Calculated properties

formula  space group  theory  remark  mixing energy relative to BaBePH and BaBeAsH in the P3m1 structure [meV/atom]
Ba3Be3As2PH3  R3  HSE  doubtful: it includes the strain energy of another functional's geometry  -0.126